DFT results

Compound  Space group  Functional  Remark  Net moment [μB per atom]
Lu$_4$O$_9$Ra$_3$  R$\bar{3}$m  r²SCAN  -  0.00
orthorhombic GeNi  Pnma  r²SCAN  -  0.00
Ir$_3$Rh  I4/mmm  r²SCAN  -  0.00
NbNiB3  Cmcm  r²SCAN  the magnetic order is undecided  0.04
Fe5Ni4  I4/mmm  r²SCAN  -  1.87
O$_2$Sc  C2/m  r²SCAN  -  0.00
C$_2$HfTi  R$\bar{3}$m  r²SCAN  -  0.00
GeIn$_2$Se  I$\bar{4}$2d  r²SCAN+rVV10  -  0.00
OSc$_6$Sn$_2$  P$\bar{3}$m1  r²SCAN  the magnetic order is undecided  0.54
NbNi$_6$W  P4/mmm  r²SCAN  -  0.00
Hf6CN5  C2/m  r²SCAN  -  0.00
Hf$_5$N$_4$  I4/m  r²SCAN  -  0.00